First-principles data

Q: What does LDA give for tantalum diselenide (P6₃/mmc)?
A: The density of states within about 0.2 eV of the Fermi level is 0.788 states/eV per atom.